Computed values

According to vdW-DF-C09, a neutral vacancy on the palladium sublattice (7-fold site) in Pd2Te3 (No. 164) (30-atom simulation cell) has a N(E) within ~0.4 eV of EF of 0.535 states/eV per atom. At the SCAN level, Al5AgNiRhCo2 (No. 38) shows a N(E) within ~0.4 eV of EF of 0.380 states/eV per atom. According to r2SCAN meta-GGA, ordered BeSn0.5Ge0.5P2 (100) (No. 82) (d_slab = 5.3 Å) (remark: doubtful: the cells may differ in a second way, such as a distortion that only some of them made, so their differences needn't come from the stated change) has a specific surface energy of 0.99 J/m2. At the HSE06 hybrid DFT level, the (100) surface of Ti3Ta (Imm2) (8.4 Å film) shows a computed band gap of 0.00 eV. In experiments on bulk Ti3Ta (phase not stated), the band gap is 0 eV (a metal, no gap).